* monoclinic HfO2(001) on amorphous SiO2, Hf atom (bonded to 8 O at 2.02 to 2.52 Å; 2.3 Å from the defect's centre; 1.1 Å into the monoclinic HfO2 from the interface) at an O vacancy (charge +2; 1.8 Å into the monoclinic HfO2 from the interface) in a stack: r2SCAN ΔSCF on HSE06 geometries (remark: atoms' shifts narrowly missed their lab check; one small model of the interface; atoms move off their sites; the frozen core made Hf's shifts 21% too large in test molecules) E_B(Hf 4f) − mean E_B(Hf 4f, interior of defect-free monoclinic HfO2) 1.52 eV
* baddeleyite-type hafnium dioxide, S-C pair (SO–CO), charge -2, on the O site with 4 Hf at 2.14 to 2.25 Å and the O site with 3 Hf at 2.04 to 2.14 Å, atom: Hf with 1 C at 2.09 Å, 5 O at 2.12 to 2.27 Å and 1 S at 2.39 Å, 2.1 Å from the defect: HSE06 ΔSCF on r2SCAN geometries (remark: such values missed their lab check, which had only other elements; the frozen core may make Hf's shifts 10 to 20% too large) Hf 4f core-level binding energy shift from the defect-free crystal -1.72 eV